Computed values

crystal, symmetry, method, result
C3H4Cl2N4O4, Cc, r2SCAN+rVV10, nearest neighbours (N–Cl) 1.72 Å
half-Heusler IrNbGe, F-43m, r2SCAN meta-GGA, nearest neighbours (Ir–Ge) 2.59 Å; nearest neighbours (Nb–Ir) 2.59 Å
Pu2I3F, C2/m, r2SCAN+rVV10, nearest neighbours (Pu–F) 2.39 Å; nearest neighbours (Pu–I) 3.19 Å
AlAuTe2, P-1, r2SCAN+rVV10, nearest neighbours (Al–Te) 2.68 Å; nearest neighbours (Au–Al) 2.69 Å
IrBa3C4, C2/m, r2SCAN meta-GGA, nearest neighbours (C–C) 1.29 Å; nearest neighbours (Ir–C) 1.97 Å; nearest neighbours (Ba–C) 2.91 Å
C18H28N4O2S2Si, P-1, r2SCAN+rVV10, nearest neighbours (H–C) 1.08 Å; nearest neighbours (N–C) 1.18 Å; nearest neighbours (C–O) 1.31 Å; nearest neighbours (C–S) 1.60 Å; nearest neighbours (Si–O) 1.75 Å
anticotunnite Na2S, -, r2SCAN meta-GGA, nearest neighbours (Na–S) 2.73 Å
Ni3Pt2B2, C2/m, r2SCAN meta-GGA, nearest neighbours (Ni–B) 2.00 Å; nearest neighbours (Pt–B) 2.22 Å
Rh4MgBa2Sb3, P-4m2, r2SCAN meta-GGA, nearest neighbours (Rh–Sb) 2.66 Å; nearest neighbours (Mg–Rh) 2.68 Å; nearest neighbours (Ba–Rh) 3.48 Å
CeLaSe3, Pnma, r2SCAN+rVV10, nearest neighbours (Ce–Se) 2.97 Å; nearest neighbours (La–Se) 2.99 Å
InAgMg5, P4/mmm, r2SCAN meta-GGA, nearest neighbours (Mg–Ag) 2.79 Å; nearest neighbours (Mg–In) 3.15 Å; nearest neighbours (Mg–Mg) 3.15 Å
Sc4PSe2S, P2/m, r2SCAN meta-GGA, nearest neighbours (Sc–P) 2.57 Å; nearest neighbours (Sc–S) 2.61 Å; nearest neighbours (Sc–Se) 2.76 Å
MnFe5, Cm, r2SCAN meta-GGA, nearest neighbours (Fe–Fe) 2.46 Å; nearest neighbours (Mn–Mn) 2.46 Å
PtRhNi2, I-4m2, r2SCAN meta-GGA, nearest neighbours (Ni–Pt) 2.60 Å; nearest neighbours (Ni–Rh) 2.60 Å
FeZr2H5, P4/ncc, r2SCAN meta-GGA, nearest neighbours (Fe–H) 1.66 Å; nearest neighbours (Zr–H) 2.04 Å; nearest neighbours (H–H) 2.07 Å
AuSrP, P63/mmc, r2SCAN meta-GGA, nearest neighbours (Au–P) 2.51 Å; nearest neighbours (Sr–Au) 3.29 Å